First-principles data

At the HSE06+SOC level, holes in Zn4B6O12Te [I-43m] (remark: The holes are so heavy that they may hop rather than move in bands, which the calculation assumes) shows a Seebeck coefficient at 600 K (doping 1e+18 per cm³) of 819 μV/K, a Seebeck coefficient at 600 K (doping 1e+19 per cm³) of 621 μV/K, a Seebeck coefficient at 600 K (doping 1e+20 per cm³) of 422 μV/K and a Seebeck coefficient at 600 K (doping 1e+21 per cm³) of 221 μV/K.

According to HSE06+SOC, p-type conduction in Sc₂WO₆ [P321, no. 150] (remark: The holes are so heavy that they may hop rather than move in bands, which the calculation assumes) has a Seebeck coefficient at 600 K (doping 1e+18 per cm³) of 818 μV/K, a Seebeck coefficient at 600 K (doping 1e+19 per cm³) of 620 μV/K, a Seebeck coefficient at 600 K (doping 1e+20 per cm³) of 422 μV/K and a Seebeck coefficient at 600 K (doping 1e+21 per cm³) of 224 μV/K.

According to HSE06+SOC, negative charge carriers (e⁻) in ThZr₂F₁₂ [C2/m, no. 12] has a Seebeck coefficient at 600 K (doping 1e+18 per cm³) of -704 μV/K, a Seebeck coefficient at 600 K (doping 1e+19 per cm³) of -505 μV/K, a Seebeck coefficient at 600 K (doping 1e+20 per cm³) of -308 μV/K and a Seebeck coefficient at 600 K (doping 1e+21 per cm³) of -113 μV/K.

At the HSE06+SOC level, negative charge carriers (e⁻) in AgAl₃As₂Se₂ [P-4m2, no. 115] shows a Seebeck coefficient at 600 K (doping 1e+18 per cm³) of -417 μV/K, a Seebeck coefficient at 600 K (doping 1e+19 per cm³) of -243 μV/K and a Seebeck coefficient at 600 K (doping 1e+20 per cm³) of -138 μV/K.

According to HSE06+SOC, holes in LuBiO3 [Pnma] has a Seebeck coefficient at 600 K (doping 1e+18 per cm³) of 675 μV/K, a Seebeck coefficient at 600 K (doping 1e+19 per cm³) of 477 μV/K, a Seebeck coefficient at 600 K (doping 1e+20 per cm³) of 284 μV/K and a Seebeck coefficient at 600 K (doping 1e+21 per cm³) of 127 μV/K.

According to r2SCAN+SOC, p-type conduction in rock salt calcium sulfide has a Seebeck coefficient at 600 K (doping 1e+18 per cm³) of 643 μV/K, a Seebeck coefficient at 600 K (doping 1e+19 per cm³) of 445 μV/K, a Seebeck coefficient at 600 K (doping 1e+20 per cm³) of 256 μV/K and a Seebeck coefficient at 600 K (doping 1e+21 per cm³) of 106 μV/K.

According to r2SCAN+SOC, p-type conduction in YAgS₂ [P3m1, no. 156] has a Seebeck coefficient at 600 K (doping 1e+18 per cm³) of 723 μV/K, a Seebeck coefficient at 600 K (doping 1e+19 per cm³) of 525 μV/K, a Seebeck coefficient at 600 K (doping 1e+20 per cm³) of 328 μV/K and a Seebeck coefficient at 600 K (doping 1e+21 per cm³) of 142 μV/K.

At the r2SCAN+SOC level, negative charge carriers (e⁻) in YInSeS [P-6m2, no. 187] (remark: The undoped crystal's own electrons and holes change the coefficient by 10 μV/K or more up to 10¹⁸ per cm³ at 900 K, and the second set's often at heavier doping and lower temperature too. Those values hang on the gap, and on giving electrons and holes the same relaxation time. r2SCAN usually makes a gap too narrow. HSE06 gives these bands a gap of 1.16 eV) shows a Seebeck coefficient at 600 K (doping 1e+18 per cm³) of -625 μV/K, a Seebeck coefficient at 600 K (doping 1e+19 per cm³) of -430 μV/K, a Seebeck coefficient at 600 K (doping 1e+20 per cm³) of -256 μV/K and a Seebeck coefficient at 600 K (doping 1e+21 per cm³) of -125 μV/K.

At the HSE06+SOC level, negative charge carriers (e⁻) in C₇H₇LaN₂O₈ [P-1, no. 2] (remark: The electrons are so heavy that they may hop rather than move in bands, which the calculation assumes) shows a Seebeck coefficient at 600 K (doping 1e+18 per cm³) of -722 μV/K, a Seebeck coefficient at 600 K (doping 1e+19 per cm³) of -524 μV/K, a Seebeck coefficient at 600 K (doping 1e+20 per cm³) of -324 μV/K and a Seebeck coefficient at 600 K (doping 1e+21 per cm³) of -115 μV/K.

According to r2SCAN+SOC, electrons in Cu2MgIn2S5 [Cm] (remark: The undoped crystal's own electrons and holes change the coefficient by 10 μV/K or more up to 10¹⁸ per cm³ at 600 K and up to 10¹⁹ at 900 K, and the second set's often at heavier doping and lower temperature too. Those values hang on the gap, and on giving electrons and holes the same relaxation time. r2SCAN usually makes a gap too narrow. HSE06 gives these bands a gap of 1.26 eV) has a Seebeck coefficient at 600 K (doping 1e+18 per cm³) of -295 μV/K, a Seebeck coefficient at 600 K (doping 1e+19 per cm³) of -167 μV/K and a Seebeck coefficient at 600 K (doping 1e+20 per cm³) of -58 μV/K.

At the HSE06+SOC level, electrons in Ti(CO3)2 [P21/c] shows a Seebeck coefficient at 600 K (doping 1e+18 per cm³) of -580 μV/K, a Seebeck coefficient at 600 K (doping 1e+19 per cm³) of -383 μV/K, a Seebeck coefficient at 600 K (doping 1e+20 per cm³) of -196 μV/K and a Seebeck coefficient at 600 K (doping 1e+21 per cm³) of -69 μV/K.

At the r2SCAN+SOC level, negative charge carriers (e⁻) in kesterite AgCuZnSnSe₄ (remark: The undoped crystal's own electrons and holes change the coefficient by 10 μV/K or more up to 10¹⁸ per cm³ at 600 K and up to 10¹⁹ at 900 K, and the second set's often at heavier doping and lower temperature too. Those values hang on the gap, and on giving electrons and holes the same relaxation time. r2SCAN usually makes a gap too narrow. HSE06 gives these bands a gap of 0.75 eV) shows a Seebeck coefficient at 600 K (doping 1e+18 per cm³) of -111 μV/K, a Seebeck coefficient at 600 K (doping 1e+19 per cm³) of -111 μV/K and a Seebeck coefficient at 600 K (doping 1e+20 per cm³) of -99 μV/K.

According to HSE06+SOC, p-type conduction in Te₄O₉ [R-3, no. 148] has a Seebeck coefficient at 600 K (doping 1e+18 per cm³) of 761 μV/K, a Seebeck coefficient at 600 K (doping 1e+19 per cm³) of 563 μV/K, a Seebeck coefficient at 600 K (doping 1e+20 per cm³) of 365 μV/K and a Seebeck coefficient at 600 K (doping 1e+21 per cm³) of 170 μV/K.

According to r2SCAN+SOC, p-type conduction in YCu₂ScO₂Se₂ [P4mm, no. 99] (remark: The undoped crystal's own electrons and holes change the coefficient by 10 μV/K or more up to 10¹⁸ per cm³ at 900 K, and the second set's often at heavier doping and lower temperature too. Those values hang on the gap, and on giving electrons and holes the same relaxation time. r2SCAN usually makes a gap too narrow. HSE06 gives these bands a gap of 2.10 eV) has a Seebeck coefficient at 600 K (doping 1e+18 per cm³) of 720 μV/K, a Seebeck coefficient at 600 K (doping 1e+19 per cm³) of 522 μV/K, a Seebeck coefficient at 600 K (doping 1e+20 per cm³) of 328 μV/K and a Seebeck coefficient at 600 K (doping 1e+21 per cm³) of 152 μV/K.

At the r2SCAN+SOC level, negative charge carriers (e⁻) in Ba₂Ca₂P₂S [I4/mmm, no. 139] (remark: The undoped crystal's own electrons and holes change the coefficient by 10 μV/K or more up to 10¹⁸ per cm³ at 900 K, and the second set's often at heavier doping and lower temperature too. Those values hang on the gap, and on giving electrons and holes the same relaxation time. r2SCAN usually makes a gap too narrow. HSE06 gives these bands a gap of 1.13 eV) shows a Seebeck coefficient at 600 K (doping 1e+18 per cm³) of -485 μV/K, a Seebeck coefficient at 600 K (doping 1e+19 per cm³) of -292 μV/K and a Seebeck coefficient at 600 K (doping 1e+20 per cm³) of -126 μV/K.

According to HSE06+SOC, electrons in Bi2WO4(TeO3)2 [C2/c] has a Seebeck coefficient at 600 K (doping 1e+18 per cm³) of -655 μV/K, a Seebeck coefficient at 600 K (doping 1e+19 per cm³) of -457 μV/K, a Seebeck coefficient at 600 K (doping 1e+20 per cm³) of -260 μV/K and a Seebeck coefficient at 600 K (doping 1e+21 per cm³) of -70 μV/K.